Calculated properties

the Ti-Ag-Al compound TiAgAl$_{2}$ in No. 123 was studied in DFT-PBEsol, where its a-axis length equals 4.072 Å, its c equals 3.791 Å, its ρ$_{calc}$ equals 5.540 g cm⁻³ and its ⟨d$_{NN}$⟩ equals 2.782 Å.
PdSiAs in No. 216 was studied in MACE-MPA-0 (machine-learned potential), where its volume per atom equals 18 Å^3/atom.
Cs2TlMnH6 in Fm-3m was studied in vdW-DF-C09, where its volume per atom equals 16 Å^3/atom.
Within DFT-PBE, the yttrium scandium gallium nitride YScGa$_{2}$N$_{4}$ in No. 10 is found to have a volume per atom of 12 Å^3/atom.
the strontium calcium titanium oxide SrCaTiO$_{4}$ in No. 107 (-3% (001) biaxial strain) was studied in SevenNet-0 (machine-learned potential), where its volume per atom equals 13 Å^3/atom.
the Mn-Fe-Pt-Ni compound MnFePtNi$_{9}$ in No. 38 ((001) in-plane biaxial strain of +2.4%, no out-of-plane cell relaxation) was studied in DFT-PBEsol, where its magnetization M equals 1.0 μB/atom.
An isolated sheet of hafnium zirconium tin selenide HfZrSn$_{2}$Se$_{8}$ was studied in optB88-vdW, where its electron work function equals 6.1 eV.
the Mg-Ag-Zn compound MgAgZn$_{2}$ in No. 225 was studied in PW91, where its density of states N(E) averaged over approximately E$_{F}$ ± 0.2 eV equals 0.243 states/eV per atom and its mean magnitude of the group velocity on the Fermi surface equals 12.73 10⁵ m/s.
Within PET-OMat-S (machine-learned potential), the tungsten molybdenum nitride WMoN$_{2}$ in No. 194 is found to have a c$_{44}$ of 208.1 GPa.
ScBN2 in P4/mmm was studied in DFT-PBEsol, where its mean magnitude of the group velocity on the Fermi surface equals 4.803 10⁵ m/s, its Voigt–Reuss–Hill shear modulus equals 133.0 GPa, its Young's modulus E in the Hill approximation equals 331.8 GPa, its c$_{11}$ equals 467.4 GPa, its c$_{12}$ equals 56.38 GPa and its c$_{13}$ equals 139.8 GPa.
As measured, Fe3O4 (Fd-3m) has a saturation moment per atom of 0.586 μB (magnetite, 0 K). Within r2SCAN+rVV10, magnetite (Fe3O4) in Fd-3m is found to have a magnetization M of 0.6 μB/atom.
the tantalum niobium carbide Ta$_{6}$NbC$_{7}$ in No. 166 was studied in DFT-PBEsol, where its density of states N(E) averaged over approximately E$_{F}$ ± 0.4 eV equals 0.314 states/eV per atom.
Within PET-MAD-S 1.6 (machine-learned potential), Cd$_{6}$S$_{4}$SeTe in No. 156 is found to have a K$_{0}$ of 53 GPa.
Within DFT-PBEsol, the lead cadmium telluride PbCdTe$_{2}$ in No. 227 is found to have a volume per atom of 30 Å^3/atom.
Within PBE+D3(BJ), ReVS4 in P-3m1 is found to have a formation enthalpy of -0.7 eV/atom.
Within DFT-PBE, ScTaO4 in P21 (+0.5% uniaxial strain along [100]) is found to have a ΔE vs. the undeformed cell of 0.181 meV atom⁻¹ and a uniaxial stress (tension positive) of 1.206 GPa.
the Ag-Cu-Ni-Sn compound AgCuNiSn in No. 216 was studied in TPSS (remark: doubtful: it includes the strain energy of another functional's geometry), where its formation enthalpy equals 0.1 eV/atom.
Within DFT-PBEsol, Ag6GeMoS8 in Pm is found to have a calculated minimum vertical band gap of 0.865 eV.
Within DFT-PBEsol, Mn2FeCo in Immm (+2.4% biaxial strain in the (001) plane, other dimensions held) is found to have a ⟨d$_{NN}$⟩ of 2.430 Å, a shortest center-to-vertex distance in the Fe coordination polyhedron of 2.426 Å and a longest Fe–X distance (X = first-shell neighbor) of 2.456 Å.
HfSiC$_{2}$ in No. 160 was studied in PET-OMat-S (machine-learned potential) (remark: without LO-TO splitting), where its highest Γ-point phonon frequency equals 763 1/cm.
La2GaAlSe6 in P4/mmm was studied in MACE-MPA-0 (machine-learned potential), where its formation enthalpy equals -1.0 eV/atom.
YAgF$_{2}$I$_{2}$ in No. 160 was studied in PBE0, where its calculated minimum vertical band gap equals 2.546 eV.
Within DFT-PBE, the copper lead zirconium selenide Cu$_{2}$PbZrSe$_{4}$ in No. 6 is found to have a calculated minimum vertical band gap of 0.327 eV.
the La-Ni-Al compound LaNiAl$_{2}$ in No. 65 was studied in DFT-PBEsol, where its lowest optical phonon frequency at Γ (imaginary shown as negative) equals 74.90 1/cm.